First-principles data

Formula; Case; Theory; Hirshfeld spin population on each O atom; Hirshfeld spin population on each Cl atom; Hirshfeld spin population on the trimethylamine ligand
gaseous MoO2Cl2(NMe3)⁻; doublet, anion of: dichlorodioxo(trimethylamine)molybdenum; ωB97X-D3(BJ); 0.06; 0.05; 0.03